We ran r2SCAN+rVV10 shifted to the HSE06 gap on C7H12O4 (C2, #5) and found that its refractive index for 589 nm light polarised at an angle of 34° to the a-axis is 1.55, its n at 589 nm along the indicatrix axis 18° from the crystallographic c axis is 1.57 and its refractive index nb at 589 nm is 1.59.
When C5H6ClN3O (P21/c) is calculated with r2SCAN+rVV10 shifted to the HSE06 gap, the refractive index at 589 nm for light polarized almost perpendicular to the bc plane is 1.58, the refractive index nb at 589 nm is 1.87 and the n at 589 nm along the indicatrix axis 10° from the crystallographic c axis is 1.93.
We ran r2SCAN shifted to the HSE06 gap on Al4CaO7 (C2/c, #15) and found that its refractive index nb at 589 nm is 1.61, its n at 589 nm along the indicatrix axis 36° from the crystallographic c axis is 1.62 and its refractive index for 589 nm light polarised at an angle of 44° to the a-axis is 1.63. Experiment gives Al4CaO7 (C2/c) a refractive index of 1.64 (single crystal, approximate, 0.4% Nd).
We ran r2SCAN+rVV10 shifted to the HSE06 gap on C16H20N2O2 (P1, #1) and found that its refractive index for 589 nm light polarised at an angle of 54° to the a-axis is 1.62, its n at 589 nm along the indicatrix axis 38° from the crystallographic c axis is 1.74 and its n(589 nm) at 45° from the b axis is 1.80.
We ran r2SCAN shifted to the HSE06 gap on GaLiO4Pd (Imma, #74) and found that its refractive index n along [100] at λ = 589 nm is 2.25, its refractive index nb at 589 nm is 2.45 and its refractive index nc at 589 nm is 2.36.
When C11H15ClN4O2 (P-1) is calculated with r2SCAN+rVV10 shifted to the HSE06 gap, the n at 589 nm along the indicatrix axis 50° from the crystallographic c axis is 1.57, the n at 589 nm along the indicatrix axis 42° from the crystallographic c axis is 1.86 and the n(589 nm) at 29° from the b axis is 2.28.
We ran r2SCAN shifted to the HSE06 gap on PrPS (Pnma) and found that its refractive index n along [100] at λ = 589 nm is 3.42, its refractive index nb at 589 nm is 3.61 and its refractive index nc at 589 nm is 3.11.
When CoMg2Nb2O8 (C2/c, #15) is calculated with r2SCAN+U shifted to the HSE06 gap, the refractive index nb at 589 nm is 2.12, the refractive index for 589 nm light polarised at an angle of 38° to the a-axis is 2.14 and the n at 589 nm along the indicatrix axis 38° from the crystallographic c axis is 2.18.
We ran r2SCAN+U shifted to the HSE06 gap on double perovskite NiO6Sr2Te (C2/m, #12) and found that its refractive index at 589 nm for light polarized almost perpendicular to the bc plane is 1.98, its n(589 nm) at 13° from the b axis is 1.98 and its n at 589 nm along the indicatrix axis 13° from the crystallographic c axis is 2.00.
We ran r2SCAN shifted to the HSE06 gap on RbAgHfS3 (P21/m) and found that its refractive index for 589 nm light polarised at an angle of 22° to the a-axis is 2.38, its refractive index nb at 589 nm is 2.67 and its n at 589 nm along the indicatrix axis 43° from the crystallographic c axis is 2.70.
We ran r2SCAN+rVV10 shifted to the HSE06 gap on CsCuNpSe3 (Cmcm, #63) and found that its refractive index n along [100] at λ = 589 nm is 3.14, its refractive index nb at 589 nm is 2.47 and its refractive index nc at 589 nm is 3.15.
When CuCdBr4 (P21/c) is calculated with r2SCAN+rVV10 shifted to the HSE06 gap, the refractive index nb at 589 nm is 2.46, the refractive index approximately perpendicular to (001) at a wavelength of 589 nm is 2.52 and the refractive index for 589 nm light polarised at an angle of 4° to the a-axis is 2.64.
When Ag2Al2Bi2Cl8S3 (P-62c, #190) is calculated with r2SCAN+rVV10 shifted to the HSE06 gap, the ordinary-ray index of refraction at a wavelength of 589 nm is 2.25 and the refractive index nc at 589 nm is 2.12.
When B2CuF8 (C2/m, #12) is calculated with r2SCAN+rVV10 shifted to the HSE06 gap, the n at 589 nm along the indicatrix axis 44° from the crystallographic c axis is 1.35, the refractive index nb at 589 nm is 1.36 and the refractive index for 589 nm light polarised at an angle of 37° to the a-axis is 1.43.
We ran r2SCAN shifted to the HSE06 gap on F4InPb (P-1, #2) and found that its n(589 nm) at 40° from the b axis is 1.83, its n(589 nm) at 55° from the b axis is 1.84 and its refractive index for 589 nm light polarised at an angle of 29° to the a-axis is 1.86.
We ran r2SCAN+rVV10 shifted to the HSE06 gap on trigonal Bi2Mg3 and found that its ordinary-ray index of refraction at a wavelength of 589 nm is 4.91 and its refractive index nc at 589 nm is 4.98.